Calculated properties

formula & space group & theory & mean plasma frequency [eV] \\
\hline
Cu$_{2}$Al$_{3}$ & P$\bar{3}$m1 & r2SCAN+rVV10, from the Fermi surface & 6.22 \\